Simulation summary

With PBEsol, we obtain for a C_{Al}^{0} center in Zr3W3Al2C4 (P-3m1, trigonal) (48-atom cell, from the pure elements) a defect formation energy of 4.08 eV.
Calculations on a V_{Mo}^{0} center in Sc2MoO6 (P42/mnm, tetragonal) (36-atom cell, from the pure elements) with HSE06 (remark: doubtful: it includes the strain energy of another functional's geometry) yield a defect formation energy of 13.66 eV.
With r2SCAN+rVV10, we obtain for a V_{Co}^{0} center in Co4PtNi4 (I4/mmm, tetragonal) (27-atom cell, from the pure elements) (remark: doubtful: it includes the strain energy of another functional's geometry) a defect formation energy of 1.79 eV.
Calculations on a V_{Al}^{0} center (next to 4 N) in Al5N4As (Cm, monoclinic) (30-atom cell, from the pure elements) with r2SCAN+SOC (remark: doubtful: it includes the strain energy of another functional's geometry) yield a defect formation energy of 5.87 eV.
Calculations on a N_{i}^{0} center in Nb5Mo5Si6 (P1, triclinic) (32-atom cell, from the pure elements) with r2SCAN+SOC (remark: doubtful: it includes the strain energy of another functional's geometry) yield a defect formation energy of 0.90 eV.
Calculations on a Rh_{i}^{0} center in BaRhO6I (P312, trigonal) (27-atom cell, from the pure elements) with TM (remark: doubtful: it includes the strain energy of another functional's geometry) yield a defect formation energy of 3.20 eV.
With LDA, we obtain for a V_{Si}^{0} center (10-fold site) in Zr4NiSi4 (C2/m, monoclinic) (27-atom cell, from the pure elements) (remark: doubtful: it includes the strain energy of another functional's geometry) a defect formation energy of 3.63 eV.
Calculations on a Zr_{Ru}^{0} center (14-fold site) in ZrV4Ru5 (P4/mmm, tetragonal) (40-atom cell, from the pure elements) with r2SCAN+rVV10 yield a defect formation energy of 0.88 eV.
Calculations on a neutral Fe-on-Nb antisite (site 1 of 5) in Nb14WFe (P4/mmm) (32-atom cell, from the pure elements) with PBEsol yield a defect formation energy of 0.23 eV.
Calculations on a V_{Se}^{0} center (site 1 of 2) in TiSn3S4Se4 (C2, monoclinic) (24-atom cell, from the pure elements) with r2SCAN+D3(BJ) yield a defect formation energy of 1.33 eV.
Calculations on a Sr_{La}^{0} center in SrLaCu2As2 (P-3m1, trigonal) (24-atom cell, from the pure elements) with HSE06 (remark: doubtful: it includes the strain energy of another functional's geometry) yield a defect formation energy of 0.76 eV.
With PBEsol, we obtain for a Sc_{Sn}^{0} center in Sc2SnAs (R-3m, rhombohedral) (28-atom cell, from the pure elements) a defect formation energy of 2.05 eV.